Compound  Symmetry  Functional  Remark  Result  observed
MgO  Fm-3m  DFT (LDA)  -  highest phonon at Γ with LO-TO splitting 715 cm⁻¹; LO phonon at Γ 715 cm⁻¹  zone-centre LO phonon = 725 cm⁻¹ (cubic)
sodium titanium oxide (Na2Ti3O7)  P21/m  HSEsol  -  highest phonon at Γ with LO-TO splitting 995 cm⁻¹  -
O3-LiCoO2  -  DFT (LDA)  -  highest phonon at Γ with LO-TO splitting 644 cm⁻¹  -
ErPO4  I41/amd  HSEsol  -  highest phonon at Γ with LO-TO splitting 1225 cm⁻¹  -
rutile SnO2  -  BLYP  -  highest phonon at Γ with LO-TO splitting 681 cm⁻¹  -
double perovskite Ba2MgWO6  -  DFT-r2SCAN  -  highest phonon at Γ with LO-TO splitting 815 cm⁻¹  -
bismuthinite (Bi2S3)  -  PBE0  -  highest phonon at Γ with LO-TO splitting 318 cm⁻¹  -
spinel LiTi2O4  Fd-3m  AM05  the same as without the splitting, since it is a metal in AM05  highest phonon at Γ with LO-TO splitting 628 cm⁻¹  -
rock-salt CaO  Fm-3m  RPBE  -  highest phonon at Γ with LO-TO splitting 522 cm⁻¹; LO phonon at Γ 522 cm⁻¹  zone-centre LO phonon = 585 cm⁻¹
Ag2WO4  Pnn2  r²SCAN0  -  highest phonon at Γ with LO-TO splitting 934 cm⁻¹  -
Mg2Si  Fm-3m  DFT-PBEsol  -  highest phonon at Γ with LO-TO splitting 341 cm⁻¹; LO phonon at Γ 341 cm⁻¹  zone-centre LO phonon = 350 cm⁻¹ (300 K, free-carrier Drude term subtracted, dispersive Fourier reflection spectroscopy)
Nd2Zr2O7  Fd-3m  DFT (LDA)  -  highest phonon at Γ with LO-TO splitting 758 cm⁻¹  -
strontium bismuth niobium oxide (SrBi2Nb2O9)  Cmc21  revPBE+D3  -  highest phonon at Γ with LO-TO splitting 864 cm⁻¹  -
KTaO3  Pm-3m  HSE06+D3  -  highest phonon at Γ with LO-TO splitting 835 cm⁻¹  -
alpha-Ti3AlC2  -  PBE+D3  the same as without the splitting, since it is a metal in PBE+D3  highest phonon at Γ with LO-TO splitting 677 cm⁻¹  -
Cr2O3  R-3c  PBE0  -  highest phonon at Γ with LO-TO splitting 756 cm⁻¹  -